DFT results

According to r2SCAN+rVV10, InSb (111)B (F-43m) covered by Nb₅N₆ (0001) (P6₃/mcm), lattice match 2 has a minimum distance across the interface d_min of 2.59 Å and an interface dipole Δ of -0.460 eV.